First-principles data

The reaction Ta-N + HCl → Ta-Cl + H-N of one molecule with one Ta-N bond in glassy Ta₃N₅ (local geometry of one bond selected for a low transition state: length 1.92 Å, Ta–N–Ta angles involving it 104° and 141°, 5 N nearest neighbours at the attacked Ta, 3 Ta at the leaving N) was studied in r2SCAN+rVV10 (remark: this method missed its lab check on reaction energies; a learned potential made the glass; other bonds change too; the search is unsure in glasses with a metal; the molecule falls apart with no barrier; the attacked bond doesn't fully break), where its G(products) − G(reactants) at 25 °C with each gas at 1 bar equals 0.70 eV, its G(products) − G(reactants) at 400 °C with each gas at 1 bar equals 1.31 eV and its G(products) − G(reactants) at 900 °C with each gas at 1 bar equals 2.10 eV.
Within DFT-LDA, ZrO₂:Ta,N (antipolar Pbca, Ta = 6.25% of cations, N = 3.12% of anions) (zero pressure, one Zr₃₀Ta₂O₆₂N₂ SQS) (remark: not checked against measurements) is found to have a smallest pseudocubic lattice constant of 4.979 Å, an intermediate pseudo-cubic cell parameter of 5.028 Å and a longest pseudocubic lattice constant of 5.201 Å.
gaseous Sb(SH)3 (name: tris(sulfanyl)antimony) was studied in binary-encounter-Bethe (BEB) theory on Hartree-Fock orbitals with an ωB97M-V threshold (remark: this method missed its lab check), where its maximum total electron-impact ionization cross section equals 16.2 Å².
Within DFT (r2SCAN), dissolved Cr in ZrC (Fm-3m) (rich limits set by the pure elements or spontaneous vacancies, ignoring other compounds) (remark: not checked against measurements) is found to have an activation energy for interstitial diffusion at equilibrium under Zr-rich conditions, referenced to the most stable site of 5.01 eV and an activation energy for interstitial diffusion at equilibrium under C-rich conditions, referenced to the most stable site of 6.16 eV.
The reaction HCl(g) → HCl(surface, split or whole) on GaN(0001), with OH on three in four of the top Ga atoms and H2O on the rest, after adsorbing 5.7 HCl per nm² (1.05 nm² cell) was studied in RPBE//r2SCAN+rVV10 (remark: not checked against measurements; a rebuilt layer, which a real surface needn't reach; the polar slab has an unscreened field; the starting surface has a lower form), where its mean energy of reaction for raising the coverage from 3.8 per nm² to this value equals -0.30 eV.
Within hybrid DFT (HSE06), O-deficient site (V_O) with 2 Cl added, close to the a-SiO₂/a-InGaZnO₄ interface (1.3 Å into the a-InGaZnO₄ from interface 1) (remark: one site in one model; its depth differs with its charge; not checked against measurements) is found to have an E_bind(2 Cl) referenced to free atoms, positive for binding, q = +1 for both initial and final states of 3.18 eV and an E_bind(2 Cl) referenced to free atoms, positive for binding, q = 0 for both initial and final states of 4.22 eV.
Within RPBE//r2SCAN+rVV10, the reaction Ga(CH3)3(g) → Ga(CH3)2* + CH3* (dissociative adsorption; Ga(CH3)2 goes to the Sb atom and CH3 to the Al atom) at two bonded surface atoms (bare Al and bare Sb) on AlSb(110) clean surface (surface cell area 1.61 nm²) (remark: not checked against measurements) is found to have a reaction energy from separated reactants to product of -0.43 eV.
Within PBEsol on HSE06 geometries, Rh on Ge's site in rutile GeO2 (P42/mnm) (charge 0, spin 1/2, about D2h symmetry, nucleus: Ge with 6 O at 1.86 to 1.91 Å, 3.45 Å from the atom with the most spin, mean of 4 alike) (remark: the isotropic part lacks core polarization) is found to have an isotropic hyperfine coupling A_iso of the ⁷³Ge nucleus of 2.09 MHz and an anisotropic ⁷³Ge hyperfine coupling constant b (A∥ = a + 2b) of -0.01 MHz.
the loss of the CH₃N(CH₂)CH₂CH₂N(CH₃)CH₃ ligand from Ni(CH₃N(CH₂)CH₂CH₂N(CH₃)CH₃)* to give Ni* + CH₃N(CH₂)CH₂CH₂N(CH₃)CH₃* on the Al termination of Ni₂Al₃(101̄1) was studied in rev-vdW-DF2 (remark: the surface itself rearranges), where its d_TS(Ni-N), breaking bond equals 2.76 Å, its abs(ν_imag) at the TS, rigid slab equals 88 cm⁻¹, its total net Bader charge of the adsorbed species in the TS geometry equals -2.44 e and its ZPVE correction to the forward barrier height equals -0.02 eV.
Those unreacted O-H bonds that were held in place (2 per cell) around the step O-H* + Hf(NMe2)4 → O-Hf(NMe2)3* + HNMe2 on germanium (100)-(2×1) surface with one OH group and one hydrogen atom per dimer and the groups lined up on one side of the row (1.3 nm² supercell) was studied in finite-field PBEsol (remark: not checked against measurements; another conformer than in r2SCAN+rVV10; the product may have lower forms; each bond is taken as a local mode), where its integrated molar absorption coefficient summed over their IR stretching bands (after the step, field normal to the surface) equals 14 km/mol.
Within r2SCAN+rVV10, a S-for-As substitution in ordered AlSb₀.₇₅As₀.₂₅ (P4̄3m) (ordered alloy) is found to have a Bader charge of the S atom in charge state +1 of -1.65 e.
A P-for-Ge substitution in ordered GeSe₀.₇₅S₀.₂₅ (P1̄) (ordered alloy, Wyckoff position 2i with 1 S and 2 Se neighbors at an average distance of 2.53 Å) was studied in DD-RSH-CAM, where its d_NN(P–S) at q = +1 equals 2.14 Å, its displacement of P from the lattice site in charge state +1 equals 0.37 Å, its d_NN(P–Se) at q = -1 equals 2.31 Å and its displacement of P from the lattice site in charge state -1 equals 0.83 Å.
Within rev-vdW-DF2, Ir(CH₂CHCH₂)(CO)₃ on Ir(100) is found to have a shortest bond from adsorbate Ir to surface Ir of 2.74 Å, a shortest C–Ir bond length between adsorbate and surface of 2.00 Å, a d_max(C-C) within the adsorbate of 1.49 Å, a max. Ir-C bond length (adsorbate) of 2.17 Å and a max. C-O bond length (adsorbate) of 1.18 Å.
Within RPBE//rev-vdW-DF2, SiH₂CH₃ on Co/Si-terminated CoSi(100) with preadsorbed Cp (1.9 nm⁻²) (1.56 nm² surface supercell) (remark: the same calculation in rev-vdW-DF2 missed its lab check on clean surfaces) is found to have an E_form (ref. CH₄(g), SiH₄(g), H₂(g)) of -0.21 eV.
Within LAK on r2SCAN geometries, a Ga atom (bonded to 5 O; 3.59 Å from the defect) at an O vacancy holding two H (charge 0; as two H on metals; the missing O was bonded to 3 Ga; nearest metals Ga at 1.9 Å, Ga at 2.1 Å, Ga at 2.6 Å, Ga at 3.0 Å and Ga at 3.4 Å) in amorphous Ga-Zn mixed oxide with a molar Ga-to-Zn ratio of 5:1 (remark: such values missed their lab check; a learned potential made the glass) is found to have a ⁷¹Ga QCC (C_Q) of 19.5 MHz.
a perovskite (BaZrO₃)_8 cell with 1 Ba missing and Ta occupying 2 of the Zr positions (zero-stress geometry in R3̄m, lowest-energy atomic arrangement found, axes chosen so that a_pc ≤ b_pc ≤ c_pc) was studied in DFT-LDA (remark: the same calculation in PBEsol on the r2SCAN+rVV10 structure missed its lab check), where its optical relative permittivity parallel to a equals 4.97, its high-frequency dielectric constant along b equals 4.97 and its ε_∞ along c equals 4.97.